| crystal | space group | method | remark | mixing enthalpy with respect to Fm-3m MgO and Fm-3m NiO [meV per atom] |
|---|---|---|---|---|
| MgNiO2 | P4/mmm | LDA | doubtful: it includes the strain energy of another functional's geometry | -34.94 |